Cd₂ZnSe₃ in Cmc2₁, no. 36, temperature: 900, bands: hse06, carriers: electrons, doping: 19 by AMSET without the carriers' screening of phonons (r²SCAN's bands fitted to HSE06's, with spin-orbit coupling) → Seebeck coefficient with 10¹⁹ electrons per cm³ at 900 K by AMSET -189 μV/K, peak power factor with electrons at 900 K by AMSET 4.8 μW/(cm K²), peak power factor with electrons at 900 K by AMSET along the best axis 5.1 μW/(cm K²), ratio of the best axis's peak power factor with electrons at 900 K by AMSET to the worst axis's at that doping 1.1, peak figure of merit with electrons at 900 K for an assumed lattice 0.33
MgHg₂Se₃ in Imm2, no. 44, temperature: 900, bands: hse06, carriers: electrons, doping: 19 by AMSET without the carriers' screening of phonons (r²SCAN's bands fitted to HSE06's, with spin-orbit coupling) → Seebeck coefficient with 10¹⁹ electrons per cm³ at 900 K by AMSET -166 μV/K, peak power factor with electrons at 900 K by AMSET 3.5 μW/(cm K²), peak power factor with electrons at 900 K by AMSET along the best axis 3.8 μW/(cm K²), ratio of the best axis's peak power factor with electrons at 900 K by AMSET to the worst axis's at that doping 1.1, peak figure of merit with electrons at 900 K for an assumed lattice 0.25
MgGeAs₂ in I4̄2d, no. 122, temperature: 900, carriers: electrons, doping: 19 by AMSET, without screening, in r²SCAN with spin-orbit coupling → Seebeck coefficient with 10¹⁹ electrons per cm³ at 900 K by AMSET -399 μV/K
MgZnO₂ in Pna2₁, no. 33, temperature: 900, bands: hse06, carriers: electrons, doping: 19 by AMSET without the carriers' screening of phonons (r²SCAN's bands fitted to HSE06's, with spin-orbit coupling) → Seebeck coefficient with 10¹⁹ electrons per cm³ at 900 K by AMSET -280 μV/K, peak power factor with electrons at 900 K by AMSET 2.7 μW/(cm K²), peak power factor with electrons at 900 K by AMSET along the best axis 2.7 μW/(cm K²), ratio of the best axis's peak power factor with electrons at 900 K by AMSET to the worst axis's at that doping 1.0, peak figure of merit with electrons at 900 K for an assumed lattice 0.20